{"formula": "otherwise clean 2×1-reconstructed Si(001) under an in-plane strain of −3.0%", "case": "reaction SiH2* → SiH* + H* (decomposition of an adsorbed fragment; the group's H moves to a surface Si atom that is two bonds from its site) bridging the two atoms of one dimer (Si and Si), 2.22 nm² supercell", "xc": "r2SCAN+rVV10", "ZPVE correction to the activation barrier [eV]": -0.10}
{"formula": "single-silanol-terminated (101) surface of α-cristobalite SiO2 with a hydroxyl density of 4.9 nm⁻²", "case": "etch step (*O)3SiBr + HCl(g) → (*O)2SiBrCl + *OH (HCl breaking the Si-O back bond), cell area 1.63 nm²", "xc": "r2SCAN+rVV10", "zero-point energy term ΔZPE in the reaction barrier from the adsorbed state [eV]": 0.07, "ΔE_ZPE of the transition state vs. separated reactants [eV]": 0.12, "ΔZPE for reactant adsorption [eV]": 0.06, "vibrational zero-point correction to the product energy with respect to the infinitely separated reactants [eV]": 0.12}
{"formula": "(0001) surface of β-Si3N4 terminated by F (6.0 nm⁻²) and NH (6.0 nm⁻²)", "case": "etch step (*N)2(*NH)SiF + H2O(g) → (*N)2SiF(OH)···*NH2 (H2O adding across the Si-N back bond (to *NH)), cell area 1.50 nm²", "xc": "r2SCAN+rVV10", "zero-point energy term ΔZPE in the reaction barrier from the adsorbed state [eV]": -0.05, "ΔE_ZPE of the transition state vs. separated reactants [eV]": 0.02, "ΔZPE for reactant adsorption [eV]": 0.07, "vibrational zero-point correction to the product energy with respect to the infinitely separated reactants [eV]": 0.17}
{"formula": "H-covered Si(001)-2×1", "case": "reaction SiH4(g) + H* → SiH3* + H2(g) (exchange with a surface group; the two bonds swap partners) at a surface Ge atom next to Ge, 2.36 nm² cell", "xc": "r2SCAN+rVV10", "ZPE shift of the forward reaction barrier, from the adsorbed state [eV]": -0.06, "ΔE_ZPE of the TS with respect to the separated reactants [eV]": -0.02, "zero-point correction to E_ads before reaction [eV]": 0.04, "change in zero-point energy from the separated reactants to the separated products [eV]": -0.09}
{"formula": "4H-SiC(0001), with one H on each top Si atom", "case": "reaction Si-H* + SiMe3(NMe2) → Si-SiMe3* + HNMe2 (ligand exchange on a hydrogen-ended surface), 0.98 nm² supercell", "xc": "r2SCAN+rVV10", "remark": "on the hexagonally stacked one of this polytype's two terraces", "ZPE shift of the forward reaction barrier, from the adsorbed state [eV]": 0.06, "ΔE_ZPE of the TS with respect to the separated reactants [eV]": 0.06, "zero-point correction to E_ads before reaction [eV]": 0.00, "change in zero-point energy from the separated reactants to the separated products [eV]": 0.08}
{"formula": "GaAs(100)-(2×2), ending in As dimers with one H each", "case": "etch step *AsH + HBr(g) → Br (on 2 Ga) + *AsH-H (HBr splitting its H-Br bond), 1.28 nm² supercell", "xc": "r2SCAN+rVV10", "difference in zero-point energy between the transition state and the adsorbed state (TS minus adsorbed) [eV]": -0.06, "ZPVE correction to the saddle-point energy relative to isolated reactants [eV]": -0.03, "ΔZPE of adsorption before reaction [eV]": 0.03, "zero-point contribution to the reaction energy, referenced to the separated reactants and taken to the product [eV]": 0.05}
{"formula": "clean Si(001)-(2×1) surface with Ge as the topmost atomic layer", "case": "reaction Bi (second layer) + Ge (top layer) → Bi (top layer) + Ge (second layer) (direct exchange between the top two layers; the two bonded atoms swap places directly, with no adatom or vacancy to help), 2.36 nm² supercell", "xc": "r2SCAN+rVV10", "ZPVE correction to the activation barrier [eV]": -0.02, "ZPE correction to the reaction energy [eV]": 0.01}
{"formula": "uncovered (0001) face of alpha-phase Al2O3", "case": "reaction SiMe2(NMe2)2 → SiMe2(NMe2)* + NMe2* (dissociative adsorption), 1.37 nm² supercell", "xc": "r2SCAN+rVV10", "ZPE shift of the forward reaction barrier, from the adsorbed state [eV]": -0.03, "ΔE_ZPE of the TS with respect to the separated reactants [eV]": -0.04, "zero-point correction to E_ads before reaction [eV]": -0.01, "ΔE_ZPE of the product state, referenced to the separated reactants [eV]": -0.02}
{"formula": "otherwise hydrogen-covered germanium (001)-(2×1) surface", "case": "reaction SiH2Cl2(g) → SiH2Cl* + Cl* (dissociative adsorption) at the two atoms of one dimer (bare Ge and bare Ge), 2.56 nm² supercell", "xc": "r2SCAN+rVV10", "ZPE shift of the forward reaction barrier, from the adsorbed state [eV]": -0.02, "ΔE_ZPE of the TS with respect to the separated reactants [eV]": -0.01, "zero-point correction to E_ads before reaction [eV]": 0.01, "ΔE_ZPE of the product state, referenced to the separated reactants [eV]": 0.01}
{"formula": "H/Si(001)-(2×1) with one subsurface P atom under the active site", "case": "reaction Si2H6(g) + H* → SiH3* + SiH4(g) (exchange with a surface group; the molecule's Si atom gives one of its own H atoms to the leaving group, and takes the surface's) at a surface Si atom, 2.36 nm² supercell", "xc": "r2SCAN+rVV10", "ZPE shift of the forward reaction barrier, from the adsorbed state [eV]": -0.05, "ΔE_ZPE of the TS with respect to the separated reactants [eV]": -0.01, "zero-point correction to E_ads before reaction [eV]": 0.04, "change in zero-point energy from the separated reactants to the separated products [eV]": -0.01}
{"formula": "adsorbate-free GaP(110)", "case": "reaction Be (adatom) + Ga (top layer) → Be (top layer) + Ga (adatom) (an adatom's exchange into the top layer), 1.25 nm² supercell", "xc": "r2SCAN+rVV10", "zero-point correction to the activation barrier (from an intermediate) [eV]": -0.02, "ZPE correction to the reaction energy [eV]": 0.01}
{"formula": "wurtzite-phase ZnO(0001) ALD starting surface with 5.6 bridging hydroxyls (OH) per nm²", "case": "reaction O-H* + SnMe(NMe2)3 → O-SnMe(NMe2)2* + HNMe2 (first ligand exchange), 1.08 nm² supercell", "xc": "r2SCAN+rVV10", "remark": "the polar slab has an unscreened field", "ZPE shift of the forward reaction barrier, from the adsorbed state [eV]": -0.10, "ΔE_ZPE of the TS with respect to the separated reactants [eV]": -0.06, "zero-point correction to E_ads before reaction [eV]": 0.04, "change in zero-point energy from the separated reactants to the separated products [eV]": 0.09}
{"formula": "InN(0001) with adsorbed H", "case": "reaction Mg(C5H5)2(g) + H* → MgC5H5* + C5H6(g) (exchange with a surface group; the molecule's C atom bonds to the surface group's H atom, and the rest of the molecule stays on the surface) at a surface In atom, fractional H surface coverage 0.75, slab supercell with 1.30 nm² surface area per side", "xc": "r2SCAN+rVV10", "zero-point correction to the activation barrier (from an intermediate) [eV]": -0.06, "ΔE_ZPE of the TS with respect to the separated reactants [eV]": -0.04, "zero-point correction to E_ads before reaction [eV]": 0.03, "change in zero-point energy from the separated reactants to the separated products [eV]": 0.08}
{"formula": "(0001) facet of LaF3", "case": "ligand transfer F* + Al(CH3)3 → CH3* + AlF(CH3)2, which hands CH3 to a top La atom (originally bonded to 9 F), 1.33 nm² supercell", "xc": "r2SCAN+rVV10", "difference in zero-point energy between the transition state and the adsorbed state (TS minus adsorbed) [eV]": -0.01, "ZPVE correction to the saddle-point energy relative to isolated reactants [eV]": 0.05, "ΔZPE of adsorption before reaction [eV]": 0.07}
{"formula": "clean Mo(110)", "case": "reaction SiH2Cl2 → SiH2Cl* + Cl* (dissociative adsorption), 1.12 nm² supercell", "xc": "r2SCAN+rVV10", "ZPE shift of the forward reaction barrier, from the adsorbed state [eV]": -0.02, "ΔE_ZPE of the TS with respect to the separated reactants [eV]": -0.07, "zero-point correction to E_ads before reaction [eV]": -0.05, "ΔE_ZPE of the product state, referenced to the separated reactants [eV]": -0.08}
{"formula": "clean InP(110) slab", "case": "etch step NF3(g) → F (on 1 In) + NF2 (on 1 P) (NF3 breaking its N-F bond), 1.47 nm² supercell", "xc": "r2SCAN+rVV10", "difference in zero-point energy between the transition state and the adsorbed state (TS minus adsorbed) [eV]": -0.04, "ZPVE correction to the saddle-point energy relative to isolated reactants [eV]": -0.01, "ΔZPE of adsorption before reaction [eV]": 0.02, "zero-point contribution to the reaction energy, referenced to the separated reactants and taken to the product [eV]": -0.01}